r2SCAN+rVV10 shifted to the HSE06 gap predicts that ZrPoO (space group P4/nmm) has a calculated onset above band gap of 0.48 eV, an onset of direct absorption at 10 per μm of 1.63 eV, a direct absorption at 589 nm of 23 per μm and an efficiency of an ideal solar cell 0.5 μm thick by direct absorption of 17.8 %.
HSE06 hybrid DFT gives KMoBr6 (space group C2/c, no. 15) a calculated band gap of 0.87 eV.
r2SCAN+U gives LiAc3Cr2O9 (space group C2, no. 5) (remark: Some of its fitted couplings may be false, so none of these values can be relied on) a Neel temperature of 55 K, a mean field temperature of 78 K, a Curie Weiss temperature of -7.0 K, a magnon bandwidth of 32 meV, a fastest magnon speed of 7.5 km/s and a slowest magnon speed of 4.5 km/s.
r2SCAN meta-GGA predicts that KCuPdF6 (space group P2) has an electron mass (along a) of 11 m_e.
r2SCAN meta-GGA predicts that Hf2Pd3 (space group Cmcm, no. 63) has a states at the Fermi level of 0.45 per eV per atom.
r2SCAN+U gives PuTa4O11 (space group P6_322, no. 182) a states at the Fermi level of 0.27 per eV per atom.
r2SCAN meta-GGA predicts that Sc2TiAuO (space group P4/mmm, no. 123) has a resistivity times mean free path along worst axis of 38.5 ×10⁻¹⁶ Ω m².
r2SCAN+U predicts that ZnNiTiO4 (space group Imma) has an energy of formation of -2.27 eV per atom.